First-principles data

Q: What does DFT-PBEsol give for As at the Si position (As_Si) (next to 5 Ni, 2 Pd and 2 Pt) in monoclinic Ni5Pd2PtSi4 in Pm (1 of 8 replaced)?
A: The density of states within about 0.4 eV of the Fermi level is 0.266 states/eV per atom.

Q: What does DFT-HSE06 give for Nb at the vanadium position (Nb_V) (next to 4 Al and 8 V) in monoclinic Al3V5 in C2/m (1 of 20 replaced)?
A: The density of states within about 0.4 eV of the Fermi level is 0.511 states/eV per atom.

Q: What does CHGNet 0.3.0 (machine-learned potential) give for tetragonal Co2PdGe2(100) in P4/mbm (slab thickness = 6.8 Å)?
A: The surface energy is 1.01 J/m².

Q: What does DFT-r2SCAN give for Ge substituting for Ta in Li7TaO6 in R3 (1 in 4)?
A: The net spin moment of the cell is 1 μB and the largest spin moment on one atom is 0.171 μB.

Task: estimate the DFT-PBEsol result for monoclinic AuKBr3(100) in C2/m (slab thickness = 21.5 Å).
Answer: electron affinity 4.91 eV

Q: What does DFT-PBEsol give for a neutral Sc vacancy (site 2 of 2) in YSc4AlN6 in P2/m (24-atom cell, from the pure elements)?
A: The formation energy is 9.03 eV.

Task: estimate the HSE06+D3(BJ) result for P substituting for S (site 4 of 7) in Hf3ZrS7Te in P3m1 (1 in 28).
Answer: density of states within about 0.4 eV of the Fermi level 0.124 states/eV per atom

Q: What does DFT-r2SCAN give for Re substituting for Pd in Pd in Fm-3m (1 in 27)?
A: The density of states within about 0.4 eV of the Fermi level is 1.464 states/eV per atom.

Task: estimate the DFT-r2SCAN result for P substituting for C (next to 6 Nb) in Nb3WAl2C2 in P3m1 (1 in 8).
Answer: lattice constant a 3.125 Å, lattice constant c 13.77 Å, mean distance from the doped site to its 6 nearest neighbours 2.324 Å and change in volume per atom 2.560 %

Task: estimate the DFT-HSE06 result for orthorhombic ordered InP0.25As0.75 in Pmn21.
Answer: calculated widest gap near the Fermi level 0.588 eV and calculated gap between filled and empty levels 0.588 eV

Q: What does DFT-PBEsol give for trigonal HgLiKF6 in P312?
A: The lowest optical phonon at the zone centre (negative if imaginary) is -94.51 cm⁻¹.

Q: What does DFT-PBEsol give for Ag substituting for Mg in Rb2MgMnF6 in P4/mmm (1 in 4) (remark: not the ground state)?
A: The substitution energy is 5.88 eV.

Q: What does DFT-HSE06 give for a neutral P vacancy (site 3 of 3) in In6P5As in Pmm2 (24-atom cell)?
A: The calculated widest gap near the Fermi level is 0.509 eV and the calculated gap between filled and empty levels is 0.000 eV.

Q: What does DFT-r2SCAN give for a neutral W vacancy (V_W) in orthorhombic PtIr3Mo2W2 in Pmm2 (32-atom supercell, elemental reference states)?
A: The formation energy is 3.26 eV.

Task: estimate the HLE17 result for tetragonal ZnMg5O6 in P4/mmm.
Answer: calculated widest gap near the Fermi level 4.126 eV and calculated gap between filled and empty levels 4.126 eV

Q: What does DFT (LDA) give for orthorhombic AlGa2AsSb2 in C222?
A: The calculated widest gap near the Fermi level is 0.301 eV and the calculated gap between filled and empty levels is 0.301 eV.

Task: estimate the r2SCAN+rVV10 result for trigonal Mo2FeKO8(10-10) in P-3m1 (slab thickness = 4.9 Å).
Answer: net magnetic moment 0.42 μB per atom

Task: estimate the WC result for rhombohedral Hg3AgSbO6 in R-3c (remark: doubtful: it includes the strain energy of another functional's geometry).
Answer: formation energy -0.68 eV per atom

Task: estimate the DFT-HSE06 result for tetragonal Cs2GeCl5Br(100) in I4mm (slab thickness = 3.7 Å).
Answer: mean distance to the nearest neighbour 2.593 Å, distance between the film's outermost nuclei 3.271 Å and shortest distance between two atoms 2.300 Å

Q: What does DFT-r2SCAN give for a neutral Rh vacancy (V_Rh) (site 1 of 3) in tetragonal Rh4Sr2GeSb3 in P-4m2 (30-atom supercell, elemental reference states)?
A: The formation energy is 0.99 eV.

Q: What does DFT-HSE06 give for Mo substituting for Ge in rutile GeO2 in P42/mnm (1 in 16) (remark: doubtful)?
A: The calculated widest gap near the Fermi level is 1.783 eV.
Measurements on undoped GeO2 (rutile, P42/mnm) find a band gap of 4.6 eV.

Task: estimate the DFT-PBEsol result for tetragonal Ru3Nb2Ti in P4/mmm.
Answer: volume 15.0 Å³ per atom

Q: What does DFT-PBEsol give for cubic IrCs3H6 in Fm-3m?
A: The formation energy is -0.40 eV per atom.

Task: estimate the rev-vdW-DF2 result for Zr4TaN4 in I4/m (remark: doubtful: it includes the strain energy of another functional's geometry).
Answer: formation energy -1.76 eV per atom

Task: estimate the DFT-r2SCAN result for rhombohedral NbTa2P3(10-10) in R32 (slab thickness = 8.2 Å).
Answer: mean distance to the nearest neighbour 2.484 Å, distance between the film's outermost nuclei 6.808 Å and shortest distance between two atoms 2.445 Å

Task: estimate the DFT-HSE06 result for orthorhombic NiNa2O2 in Cmc21.
Answer: calculated widest gap near the Fermi level 3.820 eV and calculated gap between filled and empty levels 3.820 eV

Q: What does DFT (LDA) give for Ba2CuAu3P8 in C2 (remark: doubtful: it includes the strain energy of another functional's geometry)?
A: The formation energy is -0.36 eV per atom.

Task: estimate the SCAN result for a neutral O vacancy (V_O) (site 3 of 4) in tetragonal ordered Mg0.875Zn0.125O in P4/mmm (32-atom supercell, elemental reference states) (remark: doubtful: it includes the strain energy of another functional's geometry).
Answer: formation energy 6.25 eV

Q: What does DFT-PBEsol give for tetragonal Zn4VTi(110) in P4/mmm (slab thickness = 7.7 Å)?
A: The surface energy is 1.71 J/m².

Task: estimate the PBEsol+D3(BJ) result for monoclinic Al2K2SeSTe2 in C2 (remark: doubtful: it relaxed to a cell whose proportions differ from the given one's by over 8%).
Answer: hole mass (harmonic mean over directions) 0.544 m_e

Task: estimate the r2SCAN+SOC result for Ag at the Au position (Ag_Au) in trigonal Sn4AuPd6Cu in P-3m1 (1 of 4 replaced).
Answer: density of states within about 0.4 eV of the Fermi level 0.334 states/eV per atom

Task: estimate the MACE-MPA-0 (machine-learned potential) result for rhombohedral Tl2ScRbCl6 in R3.
Answer: shear modulus (Hill average) 4.27 GPa, Young's modulus (Hill average) 11.59 GPa, elastic constant C11 22.39 GPa, elastic constant C12 15.70 GPa, elastic constant C13 9.18 GPa and elastic constant C33 14.50 GPa